Calculated properties

dimerized Ge(100) (2×1) with a monolayer of H, one on each dimer atom, C atom (in C4H12NSi; bonded to 2 H, N and C; one of 2 alike) of the adsorbed product of the step Ge-H* + SiH2(NEt2)2 → Ge-SiH2(NEt2)* + HNEt2, adsorption density 0.78 nm⁻²; r2SCAN+rVV10 (remark: the product may have lower forms); shortest C-H bond distance 1.09 Å; longest C-H bond distance 1.10 Å; length of the C–N bond 1.46 Å; C–C bond length 1.53 Å; height above the topmost non-hydrogen atom of the adsorbate-free surface 4.2 Å
MoOCl₄* dissociation into MoCl₄* and O* on Si-terminated Mo₃Si(110) with 17.7 preadsorbed Mo atoms per nm², cell cross-section 1.35 nm^2; RPBE//rev-vdW-DF2 (remark: an adsorbed state may be short-lived; it may split as it lands; the saddle has no imaginary mode on a rigid slab; a reactant or product has no intact minimum); activation energy from the adsorbed reactant 0.14 eV
excess sulfur atom in a-WSi₂, mean value for the set of cells; r2SCAN meta-GGA (remark: not checked against measurements; a learned potential made the glass); zero-point correction to the activation energy of permeation (from triplet S2 gas) 0.02 eV
rutile (titanium(IV) oxide), Ir on the Ti site (Ir_{Ti}), M_tot = 1 μ_B at q = 0, M_tot = 0 μ_B at q = -1; DD-r2SCAN (remark: depends on the cell's size; such barriers missed their lab check, and real ones can be far lower); height of the crossing point above the initial-state minimum in the configuration coordinate diagram, electron capture at q = 0 0.36 eV; electron capture barrier from Marcus theory (initial charge state 0) 0.31 eV
clean GaAs(110), N atom (bonded to 2 C and Si; one of 2 alike) of intact adsorbed SiH(NMe2)3, adsorption density 0.74 nm⁻²; PBEsol ΔSCF on r2SCAN+rVV10 geometries (remark: not checked against measurements); N 1s BE shift relative to N coordinated to 2 C and one Si in tris(dimethylamino)silane (TDMAS) vapor 0.19 eV
SiO₂/4H-SiC stack with (0001) and (000-1) interfaces, Si atom (bonded to 3 C at 1.83 to 1.88 Å; 3.5 Å from the defect's centre; 0.9 Å into the 4H-SiC from the interface at the Si face (0001) of 4H-SiC) at a C dangling bond (backed by three Si, a C adatom over a second-layer C) with N in place of the C (charge -1; spin moment 1 μB; 0.3 Å into the amorphous SiO2 from the interface at the Si face (0001) of 4H-SiC) in a stack; HSE06 ΔSCF (remark: atoms' shifts narrowly missed their lab check; one small model of the interface; the mean of any spin-split line; its carriers may lie in a trap of the stack's own; atoms move off their sites; the frozen core made Si's shifts 12% too large in test molecules); Si 2p binding energy shift with respect to the average in the interior of defect-free 4H-SiC -0.89 eV
MgO (Fm-3m), Ga on Mg's site next to Li on Mg's site, charge -1, spin 1/2, about C2v symmetry, nucleus: O with 1 Ga at 2.03 Å, 4 Mg at 2.07 to 2.10 Å and 1 Li at 2.21 Å, 2.03 Å from the atom with the most spin, mean of 2 alike; HSE06 hybrid DFT (remark: this charge is never the stable one); p contribution to the site's PAW-sphere spin magnetisation 0.046 electrons
cubic ordered Mg₀.₇₅Cd₀.₂₅Te (P4̄3m), Pb on the Mg site (Pb_{Mg}), chemically ordered alloy; DD-RSH-CAM; full width at half maximum of the emission band at 300 K for electron capture at charge +1 0.29 eV